First-principles data

* intermetallic Pd3Ag13 [Amm2, #38], gold replacing silver (site 4 of 7), 1 in every 26 substituted: SevenNet-0 (machine-learned potential) substitutional energy -0.2 eV
* CdHg2C3N6 [C2/m, #12]: DFT (r2SCAN) average volume per atom 14 Å³ per atom
* lanthanum rhodium germanide LaRh4Ge2 [P42/mnm, #136], (001) slab, 9.7 Å thick: PET-OMAD-S (machine-learned potential) specific surface energy 1.9 J/m²
* calcium indium nitride CaInN [P4/nmm, #129]: optB88-vdW (remark: doubtful: it includes the strain energy of another functional's geometry) ΔHf -0.7 eV atom⁻¹
* francium rhodium fluoride FrRhF6 [R-3, #148], (11-20) slab, 12.0 Å thick: DFT-PBEsol density of states within about 0.2 eV of the Fermi energy 0.966 states/eV per atom, degree of spin polarisation around EF -100 %, largest local spin magnetic moment μ_spin 1.042 Bohr magnetons
* tantalum molybdenum carbide TaMo2C, thin (11-20)-oriented layer, thickness ≈ 8 Å, indices referred to the ordered cell, V substituted for the outermost Mo: DFT (r2SCAN) (remark: doubtful) work function Φ 3.7 eV
* hafnium titanium niobium silicide Hf2TiNbSi8 [Pm, #6], zirconium replacing hafnium (site 1 of 2), 1 in every 4 substituted: DFT (r2SCAN) density of states within about 0.4 eV of the Fermi energy 0.337 states/eV per atom
* NiAs-type SnCu [P63/mmc, #194], platinum replacing tin, 1 in every 16 substituted: r2SCAN+D3(BJ)-ATM substitutional energy 0.5 eV